Calculated properties

Compound  Space group  Functional  Result
Rh2GeP  P21/c  r2SCAN  mean atoms-in-molecules (AIM) basin volume for Rh 15.2 Å³; mean atoms-in-molecules (AIM) basin volume for Ge 13.9 Å³; mean atoms-in-molecules (AIM) basin volume for P 13.4 Å³
Ru2AlP  P4/mmm  r2SCAN  mean atoms-in-molecules (AIM) basin volume for Ru 17.0 Å³; mean atoms-in-molecules (AIM) basin volume for Al 5.0 Å³; mean atoms-in-molecules (AIM) basin volume for P 11.8 Å³
CuV2S4  F-43m  r2SCAN  mean atoms-in-molecules (AIM) basin volume for Cu 13.1 Å³; mean atoms-in-molecules (AIM) basin volume for V 9.3 Å³; mean atoms-in-molecules (AIM) basin volume for S 21.9 Å³
La2Fe14B  P42/mnm  r2SCAN  mean atoms-in-molecules (AIM) basin volume for La 21.1 Å³; mean atoms-in-molecules (AIM) basin volume for Fe 13.3 Å³; mean atoms-in-molecules (AIM) basin volume for B 10.6 Å³